DFT results

PBEsol predicts that Cd2Be2S3Se [R3m] has a Debye temperature from elastic wave velocities of 302.2 K. SCAN+rVV10 gives Zn2Ti [P-62m] (remark: doubtful: the average over energy may be far from the value at the Fermi level itself, and can even change the other way) an average DOS within approximately ±0.2 eV of the Fermi level of 0.482 states/eV per atom. SCAN+rVV10 predicts that InGeGaTe3 [I4mm] (+2% biaxial strain in the (100) plane) has an E_strain of 3.518 meV per atom and an avg. in-plane stress (+ = tension) of 1.220 GPa. PBEsol predicts that CdSnTeO6 [P312] (remark: without LO-TO splitting) has a highest Γ-point phonon frequency of 655 cm^-1.